Relaxed structures from a DFT study of interstitial B at the Si core of the Frank partial of vacancy type in SiC (P63mc)

They can include metastable forms and reference structures, such as a clean host or a free molecule. Learned potentials proposed many of the starting structures, and made any amorphous part.

The defect in the dipole's cell (BC360Si360, net moment 1 μB), relaxed in r2SCAN:
721
Lattice="15.9459 -19.0004 0.0069 16.0182 19.0004 0.1043 0 0 12.3107" pbc="T T T"
Si 19.469 -8.44 0.046
C 14.191 -6.489 0.046
C 21.252 -8.995 0.05
Si 24.798 -8.035 0.065
C 19.472 -6.555 0.064
Si 15.976 -5.932 0.061
Si 21.224 -5.879 0.072
C 16.023 -4.061 0.091
C 21.228 -4.021 0.088
C 10.707 -3.708 0.062
Si 17.785 -3.441 0.093
Si 22.96 -3.361 0.103
Si 12.545 -3.336 0.093
C 17.861 -1.567 0.12
C 23.061 -1.505 0.145
Si 16.123 -0.935 0.135
Si 21.299 -0.93 0.132
C 21.238 0.907 0.141
Si 19.514 1.548 0.136
C 8.99 2.866 0.116
C 24.693 3.119 0.135
C 14.293 3.412 0.146
C 19.49 3.419 0.117
Si 10.734 3.748 0.146
Si 21.251 3.981 0.108
Si 16.031 4.058 0.131
C 10.691 5.608 0.11
Si 7.12 5.748 0.065
C 21.279 5.843 0.088
C 16.011 5.932 0.109
Si 12.459 6.378 0.111
Si 17.773 6.571 0.101
C 7.129 7.656 0.065
C 12.469 8.258 0.093
C 17.77 8.463 0.085
Si 10.661 8.687 0.086
Si 15.993 9.08 0.087
C 10.662 10.571 0.069
C 12.688 -1.51 0.169
Si 10.978 -0.868 0.223
C 16.119 0.93 0.157
Si 14.385 1.552 0.185
C 11.043 0.92 0.281
Si 9.223 1.025 0.392
Si 24.288 1.372 0.512
Si 6.358 0.231 1.224
C 7.998 -3.318 1.407
Si 4.46 -2.306 1.425
C 4.498 -0.357 1.352
Si 0.805 0.324 1.444
C 16.793 -16.752 1.483
C 18.623 -14.2 1.525
C 13.238 -14.038 1.516
Si 15.036 -13.488 1.523
Si 20.411 -13.518 1.549
C 15.044 -11.57 1.547
C 9.735 -11.096 1.527
Si 13.287 -10.823 1.541
C 7.945 -8.388 1.506
Si 11.512 -8.148 1.541
C 6.165 -5.675 1.481
Si 7.97 -5.225 1.465
C 2.632 -2.902 1.455
C 6.353 2.286 1.48
Si 2.672 2.878 1.477
C 20.404 -11.588 1.574
Si 18.609 -10.998 1.563
C 18.597 -9.099 1.58
C 13.265 -8.931 1.556
C 23.926 -8.745 1.603
Si 16.827 -8.459 1.576
Si 22.117 -8.31 1.597
C 16.838 -6.57 1.598
C 22.114 -6.444 1.608
C 11.517 -6.266 1.556
Si 18.603 -5.942 1.606
Si 13.335 -5.833 1.587
Si 23.865 -5.727 1.615
C 18.634 -4.069 1.629
C 13.393 -3.983 1.628
C 23.844 -3.915 1.623
Si 15.176 -3.418 1.635
Si 20.38 -3.413 1.633
Si 9.816 -3.011 1.604
Si 25.487 -2.981 1.614
C 29.117 -2.932 1.59
Si 24.207 -1.127 1.619
C 30.919 -0.305 1.57
C 25.34 0.394 1.616
Si 27.238 0.519 1.576
C 27.379 2.513 1.604
Si 29.2 3.025 1.601
Si 8.04 3.309 1.629
Si 23.868 3.84 1.647
C 8.032 5.22 1.616
C 23.932 5.672 1.632
C 18.643 5.93 1.641
Si 25.759 6.007 1.621
Si 9.779 6.1 1.642
Si 15.127 6.538 1.646
Si 20.419 6.503 1.632
C 9.8 7.985 1.627
Si 7.984 8.376 1.606
C 15.124 8.426 1.629
C 20.421 8.387 1.619
Si 23.995 8.721 1.617
Si 13.33 8.946 1.629
Si 18.658 9.076 1.621
C 13.318 10.848 1.612
C 18.643 10.975 1.608
Si 11.51 11.308 1.605
Si 22.203 11.414 1.605
Si 16.86 11.634 1.607
C 11.492 13.231 1.594
C 16.843 13.556 1.593
Si 13.221 14.094 1.594
Si 18.641 14.173 1.584
Si 14.983 16.757 1.575
C 15.27 -1.554 1.674
C 20.459 -1.553 1.665
Si 13.545 -0.914 1.705
Si 18.71 -0.938 1.666
C 13.566 0.928 1.736
C 18.692 0.928 1.684
Si 22.15 1.532 1.667
Si 16.955 1.563 1.692
C 11.679 3.323 1.696
C 16.895 3.439 1.67
C 22.08 3.385 1.657
Si 13.41 3.992 1.682
Si 18.643 4.054 1.659
C 13.373 5.844 1.653
C 9.948 -1.178 1.791
Si 11.827 1.508 1.794
C 8.764 -0.068 2.041
C 7.284 -0.561 2.61
Si 7.181 -2.511 2.902
Si 3.574 0.306 2.926
C 14.057 -16.692 3.029
Si 15.885 -16.097 3.029
Si 8.847 -7.849 3.045
C 8.831 -5.95 3.022
Si 5.313 -4.948 3.012
C 5.347 -3.003 2.973
C 1.732 -0.324 2.97
C 3.593 2.238 3.006
Si 5.409 2.909 3.029
C 15.92 -14.172 3.057
Si 17.718 -13.556 3.068
Si 12.388 -13.298 3.059
C 17.72 -11.637 3.096
C 12.386 -11.384 3.077
Si 15.944 -10.97 3.09
Si 21.266 -10.887 3.122
Si 10.64 -10.568 3.068
C 15.934 -9.075 3.109
C 21.252 -8.999 3.13
C 10.6 -8.677 3.075
Si 14.176 -8.367 3.102
Si 19.472 -8.438 3.125
Si 24.801 -8.045 3.148
C 14.192 -6.489 3.124
C 19.477 -6.55 3.142
Si 15.977 -5.931 3.139
Si 21.232 -5.871 3.148
Si 10.659 -5.572 3.095
Si 26.522 -5.262 3.148
C 10.706 -3.708 3.14
C 26.496 -3.329 3.145
Si 28.175 -2.33 3.131
C 28.117 -0.274 3.108
Si 29.993 0.353 3.112
Si 24.567 1.237 3.137
C 24.706 3.087 3.15
Si 26.558 3.322 3.146
C 5.388 4.872 3.081
Si 7.121 5.747 3.143
C 7.13 7.655 3.142
C 10.667 10.567 3.147
C 21.303 10.848 3.146
C 15.975 10.983 3.149
Si 14.176 11.555 3.148
Si 19.539 11.587 3.144
C 14.149 13.496 3.135
C 19.529 13.507 3.126
Si 15.932 14.188 3.13
C 15.91 16.117 3.114
Si 17.735 16.751 3.098
C 24.804 -6.177 3.15
C 16.023 -4.061 3.169
C 21.247 -4.006 3.163
Si 17.784 -3.439 3.171
Si 12.544 -3.336 3.171
Si 22.987 -3.329 3.157
C 17.858 -1.566 3.2
C 12.686 -1.51 3.246
C 23.15 -1.433 3.156
Si 16.122 -0.935 3.214
Si 21.356 -0.912 3.186
C 16.124 0.93 3.235
C 21.308 0.92 3.228
Si 19.556 1.55 3.219
C 8.99 2.867 3.194
C 14.294 3.412 3.224
C 19.492 3.421 3.2
Si 10.734 3.748 3.223
Si 21.246 3.992 3.198
Si 16.033 4.057 3.208
C 26.606 5.247 3.157
C 10.691 5.608 3.188
C 16.012 5.931 3.187
C 21.277 5.854 3.178
Si 23.072 6.345 3.165
Si 12.46 6.377 3.188
Si 17.773 6.571 3.179
C 23.076 8.214 3.159
C 12.471 8.256 3.171
C 17.77 8.463 3.163
Si 10.663 8.684 3.163
Si 21.321 8.958 3.158
Si 15.994 9.079 3.164
Si 10.977 -0.868 3.3
Si 14.388 1.552 3.262
C 11.041 0.92 3.358
Si 9.222 1.025 3.469
Si 6.358 0.231 4.303
C 4.498 -0.357 4.431
Si 7.969 -5.225 4.543
C 7.998 -3.318 4.486
C 2.632 -2.902 4.534
Si 4.46 -2.306 4.503
Si 0.805 0.324 4.522
C 16.794 -16.752 4.561
C 18.623 -14.2 4.603
C 13.242 -14.036 4.593
Si 15.038 -13.487 4.6
Si 20.41 -13.518 4.628
C 15.045 -11.57 4.624
C 9.733 -11.096 4.604
Si 18.609 -10.998 4.641
Si 13.288 -10.823 4.62
C 13.265 -8.931 4.634
C 7.946 -8.384 4.585
Si 11.513 -8.147 4.62
C 11.516 -6.265 4.634
C 6.165 -5.674 4.559
C 30.92 -0.306 4.647
C 25.375 0.413 4.574
Si 27.256 0.516 4.64
C 6.353 2.286 4.559
Si 2.672 2.878 4.555
C 20.404 -11.589 4.653
C 18.597 -9.098 4.657
C 23.926 -8.749 4.683
Si 16.828 -8.458 4.653
Si 22.118 -8.309 4.674
C 16.84 -6.569 4.675
C 22.117 -6.442 4.685
Si 18.606 -5.939 4.683
Si 13.335 -5.833 4.665
Si 23.866 -5.718 4.686
C 18.64 -4.065 4.704
C 13.392 -3.983 4.705
C 23.845 -3.9 4.689
Si 15.174 -3.419 4.712
Si 20.39 -3.404 4.702
Si 9.815 -3.011 4.682
Si 25.494 -2.975 4.687
C 29.119 -2.935 4.67
C 15.266 -1.554 4.75
C 20.485 -1.542 4.72
Si 24.234 -1.098 4.669
Si 18.726 -0.938 4.732
C 27.388 2.52 4.675
Si 29.204 3.028 4.677
Si 8.04 3.309 4.707
C 16.896 3.439 4.748
C 22.102 3.353 4.729
Si 23.882 3.806 4.688
Si 18.642 4.054 4.738
C 8.032 5.221 4.694
C 23.936 5.653 4.689
C 13.373 5.844 4.731
C 18.642 5.931 4.72
Si 25.758 6.005 4.698
Si 9.78 6.1 4.72
Si 15.127 6.538 4.724
Si 20.415 6.509 4.713
C 9.8 7.985 4.705
Si 7.984 8.374 4.684
C 15.125 8.425 4.707
C 20.418 8.392 4.699
Si 23.996 8.728 4.697
Si 13.331 8.944 4.706
Si 18.656 9.077 4.7
C 13.321 10.845 4.69
C 18.642 10.976 4.686
Si 11.512 11.303 4.686
Si 22.202 11.416 4.683
Si 16.859 11.634 4.686
C 11.497 13.22 4.68
C 16.842 13.556 4.671
Si 13.222 14.091 4.674
Si 18.641 14.174 4.662
Si 14.984 16.755 4.654
Si 13.542 -0.914 4.782
C 13.565 0.928 4.811
C 18.708 0.927 4.757
Si 22.231 1.494 4.8
Si 16.965 1.562 4.766
C 11.679 3.324 4.773
Si 13.41 3.992 4.759
C 9.948 -1.178 4.869
Si 11.826 1.509 4.871
C 8.763 -0.068 5.119
C 7.284 -0.56 5.688
Si 7.181 -2.511 5.98
C 1.73 -0.324 6.05
Si 3.573 0.306 6.005
Si 24.519 1.257 5.971
C 14.056 -16.692 6.107
Si 15.884 -16.097 6.107
C 15.92 -14.172 6.135
Si 17.718 -13.556 6.146
Si 12.388 -13.298 6.136
Si 10.639 -10.569 6.146
Si 8.847 -7.849 6.125
C 8.831 -5.95 6.101
Si 5.314 -4.948 6.09
C 5.347 -3.003 6.051
C 3.593 2.238 6.085
Si 5.409 2.909 6.107
C 17.72 -11.637 6.173
C 12.387 -11.384 6.155
Si 15.944 -10.97 6.168
Si 21.266 -10.886 6.2
C 15.935 -9.075 6.186
C 21.252 -8.998 6.207
C 10.6 -8.678 6.153
Si 14.176 -8.367 6.179
Si 19.472 -8.437 6.202
Si 24.8 -8.041 6.224
C 14.192 -6.489 6.201
C 19.477 -6.549 6.219
C 24.802 -6.171 6.225
Si 15.977 -5.931 6.216
Si 21.232 -5.87 6.223
Si 10.659 -5.572 6.173
Si 26.521 -5.258 6.226
C 16.023 -4.061 6.245
C 21.246 -4.005 6.236
C 10.706 -3.708 6.218
Si 17.784 -3.44 6.244
Si 12.544 -3.336 6.248
Si 22.985 -3.323 6.222
C 26.494 -3.325 6.227
Si 28.174 -2.328 6.208
C 23.145 -1.431 6.209
C 28.121 -0.274 6.179
Si 29.992 0.353 6.189
C 24.709 3.09 6.199
Si 26.555 3.322 6.216
C 5.387 4.872 6.159
C 26.608 5.247 6.232
Si 7.121 5.747 6.221
C 21.279 5.847 6.249
Si 23.076 6.332 6.231
C 7.129 7.655 6.221
C 23.078 8.206 6.233
C 12.47 8.257 6.249
C 17.77 8.464 6.242
Si 10.663 8.685 6.242
Si 21.323 8.956 6.235
Si 15.993 9.08 6.243
C 10.666 10.568 6.227
C 21.304 10.846 6.224
C 15.975 10.983 6.228
Si 14.176 11.556 6.227
Si 19.539 11.586 6.222
C 14.148 13.497 6.216
C 19.529 13.506 6.204
Si 15.932 14.189 6.209
C 15.909 16.117 6.194
Si 17.734 16.751 6.177
C 17.857 -1.567 6.264
C 12.686 -1.51 6.324
Si 16.122 -0.935 6.285
Si 21.35 -0.914 6.26
C 16.122 0.93 6.305
C 21.292 0.915 6.325
Si 19.549 1.548 6.301
Si 14.387 1.552 6.336
C 8.99 2.867 6.271
C 14.293 3.412 6.301
C 19.494 3.42 6.276
Si 10.734 3.748 6.301
Si 21.254 3.982 6.264
Si 16.032 4.058 6.285
C 10.691 5.608 6.266
C 16.011 5.932 6.265
Si 12.459 6.378 6.266
Si 17.772 6.571 6.257
Si 10.977 -0.868 6.378
C 11.041 0.92 6.435
Si 9.222 1.025 6.547
Si 6.358 0.231 7.381
C 4.498 -0.357 7.509
C 25.308 0.419 7.463
C 16.791 -16.752 7.64
C 6.165 -5.675 7.636
Si 7.97 -5.225 7.621
C 7.998 -3.318 7.563
C 2.632 -2.902 7.611
Si 4.46 -2.306 7.581
Si 0.801 0.324 7.601
C 6.353 2.286 7.636
Si 2.671 2.878 7.633
C 18.623 -14.2 7.681
C 13.238 -14.039 7.67
Si 15.036 -13.489 7.678
Si 20.41 -13.518 7.706
C 15.044 -11.571 7.702
C 20.404 -11.588 7.731
C 9.733 -11.1 7.681
Si 18.609 -10.997 7.718
Si 13.287 -10.824 7.697
C 18.597 -9.098 7.735
C 13.265 -8.931 7.712
Si 16.827 -8.459 7.731
C 7.945 -8.39 7.663
Si 11.513 -8.149 7.698
C 11.517 -6.266 7.712
Si 13.335 -5.833 7.742
Si 24.213 -1.099 7.719
C 30.913 -0.305 7.727
Si 27.212 0.521 7.682
C 27.376 2.514 7.747
Si 23.881 3.805 7.744
C 16.844 13.556 7.749
Si 18.641 14.173 7.74
Si 14.98 16.757 7.733
C 23.925 -8.744 7.761
Si 22.117 -8.307 7.75
C 16.839 -6.57 7.752
C 22.114 -6.44 7.761
Si 18.603 -5.941 7.76
Si 23.863 -5.715 7.759
C 18.634 -4.069 7.779
C 13.393 -3.983 7.783
C 23.839 -3.899 7.76
Si 15.176 -3.419 7.788
Si 20.38 -3.413 7.773
Si 9.816 -3.01 7.76
Si 25.483 -2.965 7.763
C 29.114 -2.929 7.752
C 15.27 -1.554 7.826
C 20.455 -1.554 7.779
Si 18.707 -0.939 7.801
C 18.683 0.926 7.829
Si 16.95 1.563 7.84
Si 29.196 3.024 7.753
Si 8.04 3.309 7.785
C 16.895 3.44 7.825
C 22.095 3.358 7.804
Si 13.409 3.992 7.837
Si 18.643 4.054 7.813
C 8.032 5.221 7.772
C 23.936 5.648 7.759
C 13.372 5.844 7.809
C 18.643 5.93 7.797
Si 25.759 6.001 7.773
Si 9.779 6.1 7.798
Si 15.126 6.539 7.801
Si 20.42 6.501 7.789
C 9.799 7.985 7.783
Si 7.984 8.377 7.763
C 15.123 8.426 7.785
C 20.421 8.386 7.777
Si 23.996 8.719 7.774
Si 13.329 8.947 7.784
Si 18.658 9.075 7.777
C 13.318 10.849 7.768
C 18.643 10.975 7.764
Si 11.509 11.31 7.767
Si 22.203 11.414 7.761
Si 16.86 11.634 7.763
C 11.492 13.234 7.765
Si 13.22 14.096 7.754
C 9.948 -1.178 7.947
Si 13.544 -0.914 7.859
C 13.565 0.928 7.887
Si 11.826 1.509 7.947
Si 22.168 1.507 7.899
C 11.679 3.324 7.851
C 8.764 -0.068 8.196
C 7.284 -0.56 8.766
Si 24.48 1.268 8.846
C 5.348 -3.004 9.129
Si 7.181 -2.511 9.058
C 1.729 -0.324 9.127
Si 3.573 0.306 9.082
C 14.047 -16.69 9.186
Si 15.88 -16.097 9.185
C 15.918 -14.172 9.212
Si 17.717 -13.556 9.223
Si 12.384 -13.3 9.213
C 12.385 -11.386 9.232
Si 15.944 -10.97 9.245
Si 10.637 -10.574 9.224
C 10.6 -8.681 9.231
Si 8.847 -7.852 9.201
C 8.832 -5.951 9.178
Si 5.314 -4.948 9.168
C 23.069 -1.456 9.249
C 3.593 2.238 9.162
Si 5.409 2.909 9.185
C 5.387 4.872 9.237
C 17.719 -11.638 9.251
Si 21.266 -10.884 9.278
C 15.934 -9.075 9.263
C 21.252 -8.994 9.286
Si 14.176 -8.367 9.257
Si 19.47 -8.438 9.28
Si 24.797 -8.033 9.303
C 19.474 -6.551 9.298
C 14.191 -6.489 9.279
C 24.796 -6.157 9.305
Si 15.976 -5.932 9.294
Si 21.227 -5.872 9.3
Si 10.659 -5.572 9.25
Si 26.512 -5.244 9.31
C 16.023 -4.061 9.323
C 21.234 -4.01 9.312
C 10.707 -3.708 9.295
Si 17.784 -3.441 9.323
Si 12.545 -3.336 9.326
Si 22.963 -3.33 9.281
C 26.472 -3.289 9.315
Si 28.164 -2.31 9.287
C 17.86 -1.568 9.346
Si 21.294 -0.933 9.316
C 28.076 -0.263 9.256
Si 29.972 0.357 9.264
C 8.99 2.867 9.349
C 24.705 3.079 9.255
Si 26.548 3.316 9.289
Si 21.256 3.976 9.344
C 26.605 5.241 9.308
C 10.69 5.608 9.344
Si 7.12 5.748 9.299
C 21.281 5.839 9.332
C 16.011 5.932 9.342
Si 23.082 6.312 9.313
Si 12.459 6.379 9.344
Si 17.772 6.571 9.334
C 7.129 7.656 9.298
C 23.08 8.192 9.313
C 12.468 8.259 9.326
C 17.769 8.463 9.319
Si 10.66 8.687 9.319
Si 21.325 8.951 9.313
Si 15.993 9.08 9.32
C 10.662 10.572 9.304
C 21.306 10.843 9.302
C 15.975 10.983 9.305
Si 14.176 11.557 9.304
Si 19.541 11.584 9.299
C 14.149 13.499 9.293
C 19.53 13.505 9.282
Si 15.932 14.189 9.286
C 15.909 16.118 9.271
Si 17.734 16.751 9.254
C 12.688 -1.51 9.402
Si 16.122 -0.935 9.364
C 16.116 0.93 9.384
C 21.233 0.9 9.382
Si 19.51 1.548 9.371
Si 14.383 1.552 9.414
C 14.292 3.412 9.378
C 19.492 3.419 9.354
Si 10.734 3.748 9.379
Si 16.03 4.058 9.362
Si 10.978 -0.868 9.456
C 11.043 0.92 9.513
Si 9.223 1.026 9.624
Si 6.359 0.23 10.457
B 25.226 0.562 10.531
C 7.998 -3.319 10.641
C 4.498 -0.357 10.586
C 16.79 -16.752 10.716
C 13.24 -14.034 10.749
C 7.945 -8.391 10.74
C 6.165 -5.676 10.714
Si 7.97 -5.225 10.698
C 2.632 -2.902 10.688
Si 4.46 -2.306 10.658
Si 0.799 0.325 10.676
C 6.353 2.286 10.714
Si 2.67 2.878 10.71
C 18.622 -14.2 10.758
Si 15.037 -13.487 10.756
Si 20.41 -13.518 10.783
C 15.045 -11.569 10.78
C 20.403 -11.588 10.808
C 9.729 -11.109 10.759
Si 18.608 -10.998 10.796
Si 13.287 -10.824 10.775
C 18.596 -9.099 10.812
C 13.265 -8.932 10.789
C 23.925 -8.743 10.837
Si 16.827 -8.459 10.808
Si 22.12 -8.301 10.828
Si 11.513 -8.148 10.775
C 16.838 -6.57 10.83
C 22.119 -6.426 10.84
C 11.517 -6.266 10.789
Si 18.602 -5.942 10.838
Si 13.336 -5.833 10.82
Si 23.868 -5.688 10.839
C 23.838 -3.843 10.845
Si 9.816 -3.011 10.837
Si 25.479 -2.894 10.845
C 29.113 -2.926 10.825
C 30.906 -0.304 10.801
Si 27.219 0.549 10.815
C 27.37 2.544 10.837
Si 29.195 3.033 10.835
Si 23.891 3.737 10.845
C 8.032 5.221 10.849
C 23.937 5.605 10.847
Si 7.983 8.377 10.839
C 13.318 10.848 10.845
C 18.643 10.975 10.841
Si 11.51 11.309 10.841
Si 22.203 11.413 10.838
Si 16.86 11.634 10.841
C 11.494 13.231 10.834
C 16.844 13.556 10.826
Si 13.221 14.098 10.829
Si 18.642 14.173 10.817
Si 14.979 16.758 10.809
C 18.634 -4.069 10.859
C 13.393 -3.983 10.861
Si 15.176 -3.419 10.867
Si 20.382 -3.416 10.86
C 15.271 -1.554 10.906
C 20.465 -1.555 10.879
Si 23.911 -1.098 10.854
Si 13.545 -0.914 10.938
Si 18.709 -0.941 10.889
C 18.672 0.924 10.91
Si 22.101 1.455 10.911
Si 16.943 1.562 10.92
Si 8.04 3.309 10.863
C 11.679 3.324 10.929
C 22.102 3.31 10.883
C 16.892 3.439 10.902
Si 13.41 3.992 10.915
Si 18.639 4.055 10.89
C 13.372 5.844 10.886
C 18.642 5.931 10.874
Si 25.755 5.988 10.852
Si 9.779 6.1 10.875
Si 15.126 6.539 10.879
Si 20.418 6.504 10.864
C 9.798 7.986 10.86
C 15.123 8.426 10.862
C 20.419 8.387 10.853
Si 23.996 8.718 10.85
Si 13.329 8.946 10.862
Si 18.657 9.076 10.854
C 9.949 -1.178 11.025
C 13.565 0.928 10.967
Si 11.827 1.509 11.026
C 23.854 0.78 11.172
C 8.764 -0.068 11.274
C 7.284 -0.561 11.843
Si 7.182 -2.511 12.135
Si 5.314 -4.948 12.245
C 5.348 -3.004 12.206
C 1.728 -0.324 12.202
Si 3.573 0.306 12.159
C 3.593 2.238 12.239
C 14.051 -16.69 12.262
Si 15.882 -16.096 12.262
C 15.919 -14.172 12.29
Si 17.717 -13.556 12.301
Si 12.384 -13.299 12.291
C 17.719 -11.637 12.329
C 12.385 -11.385 12.31
Si 15.944 -10.97 12.323
Si 10.638 -10.572 12.3
C 15.934 -9.075 12.342
C 10.6 -8.68 12.307
Si 14.176 -8.367 12.334
Si 8.847 -7.851 12.278
C 8.831 -5.951 12.255
Si 10.659 -5.572 12.327
Si 29.986 0.356 12.348
Si 5.409 2.909 12.262
C 5.387 4.872 12.314
C 15.909 16.118 12.347
Si 17.734 16.751 12.33
Si 21.266 -10.885 12.354
C 24.797 -6.159 12.375
Si 26.513 -5.247 12.372
C 26.477 -3.29 12.368
Si 28.173 -2.313 12.364
C 28.105 -0.267 12.351
Si 26.542 3.319 12.392
C 26.604 5.243 12.392
Si 23.08 6.318 12.387
C 23.08 8.196 12.387
Si 21.324 8.952 12.389
C 21.305 10.844 12.379
C 15.975 10.983 12.382
Si 14.176 11.557 12.381
Si 19.54 11.585 12.377
C 14.149 13.498 12.368
C 19.53 13.506 12.359
Si 15.933 14.189 12.362
